Computed values

formula & case & functional & remark & result \\
\hline
amorphous In-Zn oxide (In:Zn = 5:1) & O atom (bonded to 4 In at 2.10 to 2.34 Å), defect-free, quenched sample 6 & LAK on r²SCAN geometries & such values missed their lab check; a learned potential made the glass & ¹⁷O NMR quadrupolar coupling parameter C_Q -2.02 MHz \\
Ge(001)-(2×1):H & reaction GeH3(g) + H* → GeH4(g) (abstraction by a radical) at a surface Ge atom, 2.56 nm² cell & r²SCAN+rVV10 & this method missed its lab check on barriers; no saddle was found; the barrier from the intact adsorbed state is unknown & E_a (relative to the path's starting point) 0.00 eV; overall activation energy, largest rise from any state to a later one, with desorption included 0.23 eV \\
α-aluminum(III) oxide & N_O-C_O associate, in its lowest form at each charge & HSE06 & the supercell may bias an open shell's anisotropy; not checked against measurements & (0/-1) charge transition level above the VBM at -1.5% hydrostatic volume change 4.250 eV; (0/-1) charge transition level above the VBM at +1.5% hydrostatic volume change 4.203 eV; ε(0/-1) − E_VBM at -2% biaxial (001) strain 4.296 eV; ε(0/-1) − E_VBM at +2% biaxial (001) strain 3.962 eV; ε(0/-1) − E_VBM for the lowest-energy orientation under [100] uniaxial stress at -1% strain 4.216 eV; ε(0/-1) − E_VBM for the lowest-energy orientation under [100] uniaxial stress at +1% strain 4.169 eV \\
hydroxylated (-111) face of monoclinic-phase HfO2 with singly coordinated OH at 2.3 nm⁻² and bridging OH at 2.3 nm⁻² & band of the symmetric S-O stretch of O bonded to Hf and S (mixed with the skeletal bend at S bonded to C and three O; one mode per cell) at the reacting site after the step OH* + MeSO3H → O3SMe* + H2O, 1.3 nm² cell & PBEsol & such values missed their lab check in r2SCAN+rVV10; the product may have lower forms & harmonic vibrational wavenumber ν̃ 1007 cm⁻¹ \\
MoCl4 + SiHCl → Mo(SiHCl2)Cl3 (insertion, gas phase) & - & ωB97X-D3(BJ) & - & Hirshfeld charge of the molybdenum atom in the product 0.49 e; Hirshfeld charge of the silicon atom in the product 0.18 e \\
orthorhombic Hf0.5Zr0.5O2(100) on amorphous SiO2 & added Cl atom (bonded to 1 Zr at 2.40 Å and 2 Hf at 2.52 to 2.83 Å; 0.6 Å into the orthorhombic Hf0.5Zr0.5O2 from the interface) at an O vacancy with added Cl (charge +1; 0.6 Å into the orthorhombic Hf0.5Zr0.5O2 from the interface) in a stack & HSE06 & one small model of the interface; the alloy is an ordered stand-in & IAO-derived net atomic charge q(Cl) in the ground state -0.15 e \\
reaction Pt(CH3)2(CO)2(g) + 5/2 O2(g) → Pt(s) + 2 CO2(g) + 2 CO(g) + 2 H2(g) + H2O(g) & - & rev-vdW-DF2 & this method missed its lab check, putting depositions too far uphill & electronic energy change of the reaction, ΔE -8.94 eV; Gibbs free energy change at 200 °C for gaseous reactants and products each at 1 bar -11.20 eV; Gibbs free energy change at 300 °C for gaseous reactants and products each at 1 bar -11.60 eV; Gibbs free energy change at 400 °C for gaseous reactants and products each at 1 bar -11.99 eV \\
Ruddlesden-Popper Sr5Ti4O13 with 2 Sr replaced by La and 2 Ti replaced by Sc per 2 formula units & lowest arrangement found, stress-free, space group P-1, the ideal Ruddlesden-Popper cell's axes a ≤ b & PBEsol & the same calculation in r2SCAN+rVV10 missed its lab check & soft-mode wavenumber along a 59 cm⁻¹; b-axis soft-mode frequency 120 cm⁻¹; soft phonon frequency for polarization along c 185 cm⁻¹; fraction of the a-axis ionic permittivity due to the soft mode 0.19; ratio of the soft-mode dielectric strength to the ionic permittivity along b 0.28; c-axis soft-mode contribution normalized to the c-axis ionic dielectric constant 0.14 \\
bare Nb(110) & ordered monolayer of the carboxylic acid C11H5F17O2 (R-COOH → RCOO* + ½ H2, R = 1H,1H,2H,2H-perfluorodecyl), 3.26 molecules per nm², 1 per cell & r²SCAN+rVV10 on rev-vdW-DF2 geometries & not checked against measurements; a carboxylate has bent over, and binds through its carbon too & grafting energy per molecule from the vapour onto the ungrafted surface (favourable when negative) -4.45 eV \\
dissociation of adsorbed TaBr into adsorbed Ta and Br on Al-terminated Al3Ta(110) precovered with 17.9 Ta per nm² & 1.4 nm² cell & RPBE//rev-vdW-DF2 & - & reaction barrier measured from the adsorbed reactant 0.03 eV; reverse activation barrier from the separately adsorbed products 0.30 eV; change in transition-state energy from the clean surface, with both energies relative to the gas -2.80 eV \\
gaseous TiCl3(hfac)⁻ & doublet, anion of: trichloro(hexafluoroacetylacetonato)titanium & ωB97X-D3(BJ) & - & θ_min(Cl–Ti–O) 84 degrees; maximum bond angle θ(Cl-Ti-O) 177 degrees; O–Ti–O valence angle 82 degrees \\
sphalerite-type cadmium(II) telluride & point defect Mg_i & HSE06 & - & d_min(Mg–Te), q = +2 2.78 Å \\
α-cristobalite SiO2(101) with 4.9 single silanols per nm² & band of the O-H stretch of OH bonded to Hf (the highest in wavenumber of 3 such; one mode per cell) at the reacting site before the step Hf-O-H* + SiH(NMe2)3 → Hf-O-SiH(NMe2)2* + HNMe2 (earlier: HfCl4 binds at O-H and loses Cl as HCl, then H2O replaces the grafted group's Cl with OH, releasing HCl (three times)), 1.6 nm² cell & rev-vdW-DF2 & - & mean length of the bonds involved in the stretch 0.964 Å \\
gas-phase proton-transfer reaction TaClF4 + HCl → TaCl2F3 + HF & - & ωB97X-D3(BJ) & - & singlet TS entropy relative to isolated reactants (T = 298 K, p = 1 bar) -150.3 J/(mol K); zero-point energy of the singlet transition state relative to the separated reactants 0.9 kJ/mol \\
the aqueous cleavage of the Si-N bond of Si(NH2)3-NH2 (a cluster model of silicon nitride) by H3PO4 & 2 further explicit waters, etchant at 1 mol/L, associative path & LC-ωPBE-D3(BJ)/SMD//B3LYP-D4 & this method missed its lab check; ωB97M-V's Si-N barriers are far below those from measured etch rates & activation free energy at 25 °C (largest rise from the reactants or any earlier minimum) 52.5 kJ/mol; log10(k_Eyring/s⁻¹) per bond at 25 °C with 1 mol/L etchant 3.6 \\
•Ga≡N3 defect near the interface of SiO2 on polar-face GaN & 0.7 Å into the GaN from interface 1, the Ga face, (0001), of GaN against SiO2, total charge 0, reaction: Ga• + HCl → Ga-Cl + H & r²SCAN & one path at one site in one model; the released atom ends up bonded, not free; an end point may not be fully relaxed; more than one step, with one saddle converged; the path dips below its start; not checked against measurements & forward activation energy 0.79 eV \\